Computed values

Crystal & Space group & System & Theory & Remark & Integrated spin density summed over all As sites [electrons] & Integrated spin density summed over all Ga sites [electrons] & Integrated spin density summed over all Pd sites [electrons] \\
\hline
zinc-blende GaAs & F$\bar{4}$3m & Ga-site Pd, charge 0, spin 3/2, about Td symmetry & DD-PBE0 on HSE06 geometries & the ground state is unsure & 1.74 & 0.45 & 0.81 \\